Simulation summary

We ran ωB97M-V/C-PCM//B3LYP-D4 on the aqueous cleavage of the Ti-N bond of Ti(OOH)(OH)2-NHTi(OH)3 (a cluster model of titanium nitride in peroxide) by HF2⁻ (3 addl. explicit H2O, 1 M etchant, alt. path (not lowest found), ligand association at the metal first) (remark: this method missed its lab check; the metal has fewer neighbors than in many solids, so may react far more easily than its film; the metal may hold too few waters; ωB97M-V's barriers on metals are below measured ones; forms with a further bridge, which can be much lower, were left out) and found that its ΔG‡(25 °C, largest rise from reactants or any earlier minimum) is 41.0 kJ mol⁻¹.

We ran rev-vdW-DF2//r2SCAN+rVV10 on the reaction O-ZnCl* + H → O-Zn* + HCl (ligand's removal by a hydrogen atom; following O-H* + ZnCl2 → O-ZnCl* + HCl; the grafted Zn is bonded to one O and one OH of the surface) on α-cristobalite SiO2(101) with 4.9 single silanols per nm² (1.63 nm² cell) (remark: not checked against measurements) and found that its reactant adsorption energy (negative if bound) is -0.04 eV, its reaction energy from separated reactants to separated products is 0.05 eV, its energy of the adsorbed products relative to the separated reactants, before desorption is -0.49 eV and its desorption energy of the gaseous product is 0.54 eV.

We ran DD-RSH-CAM on a gallium-on-indium substitution in Al3InP4 in #215 (ordered alloy) and found that its nearest-neighbor Ga-P distance (charge state 0) is 2.39 Å and its Ga displacement from the ideal lattice site, charge state 0 is 0.00 Å.

We ran ωB97M-V/SMD//B3LYP-D4 on the third intermediate along the hydrolysis pathway of SiO2 in water, modeled as Si-O bond cleavage in the Si(OSiH3)(OH)2-OH cluster (3 further explicit waters, in pure water, associative path; at this point: adduct) and found that its Wiberg bond index of the Si–O bond to the leaving group is 0.36, its intrinsic atomic orbital (IAO) charge on the Si center is 1.88 e and its leaving O atom charge (IAO) is -0.71 e.

We ran rev-vdW-DF2 on HfF3 on the mixed hafnium/nitrogen-terminated HfN (100) surface and found that its minimum adsorbate–surface Hf–N distance is 2.21 Å, its minimum Hf(ads)-Hf(surf) bond distance is 3.25 Å, its minimum adsorbate–surface F–Hf distance is 2.16 Å and its longest Hf-F bond length in the adsorbate is 2.07 Å.

When an O vacancy near the interface of Al2O3 on As-terminated GaAs(001) (5.9 Å into the amorphous Al2O3 from interface 1, the upper As-terminated (001) face of GaAs against Al2O3, at a site bonded to 3 Al, Fermi level at the VBM of GaAs, against O2 molecules) is calculated with HISS (remark: one site in one model; not checked against measurements), the ΔEf, charge state 0 is 6.76 eV.

When N on O's site in wurtzite ZnO in P63mc (neutral, 1 unpaired electron, 1e20 defects/cm³) is calculated with r2SCAN + T-matrix and Boltzmann transport (remark: this method missed its lab check; leaves out scattering by the defect's spin or reorientation; the change in the bonds probably reaches beyond the atoms calculated; the longest shear waves are probably too slow), the mean inverse phonon lifetime at 0.5 THz from the defect mass difference alone is 1.1e-05 ns⁻¹ and the mean inverse phonon lifetime at 1 THz from the defect mass difference alone is 0.00016 ns⁻¹.

When a fluorine-on-nitrogen substitution in Si2ON2 in #36 is calculated with DD-RSH-CAM, the F displacement from the ideal lattice site, charge state 0 is 1.25 Å.